DFT results

At the DFT (r2SCAN) level, the In_Cd defect in Cd2GeAs4 in Pnma (1 in 8) shows a calculated widest gap near the Fermi level of 0.369 eV and a calculated gap between filled and empty levels of 0.000 eV.